DFT results

Q: What does r2SCAN+D3 give for glassy Ga11Ge8Te58.3S22.7 (remark: a learned potential made the glass)?
A: The formation energy is -0.141 eV per atom.

Q: What does r2SCAN with HSE06's shift give for glassy 14.7Nb2O5-15.3GeO2-2.9Bi2O3-67.1TeO2 (mol%) (remark: a learned potential made the glass)?
A: The calculated optical band gap (Tauc) is 3.70 eV and the index of refraction at 633 nm is 2.163.